[DFT (r2SCAN)] Pt4ZrMg2Ge [P4/mmm, #123]: electronic DOS in a window of about ±0.2 eV centered on the Fermi energy = 0.549 states/eV per atom
[DFT (LDA)] Co5Ru [Cmmm, #65]: net spin moment = 1.06 μB per atom
[DFT-PBEsol] BiIn2Pt4Ti4Sb [I-4, #82]: wavenumber of the lowest-lying optical phonon at the Brillouin zone centre (negative if imaginary) = 73.04 1/cm
[LDA (VWN)] ScLaS2 [R3m, #160], in the LaYS2 lattice: electronic DOS in a window of about ±0.2 eV centered on the Fermi energy = 0.423 states/eV per atom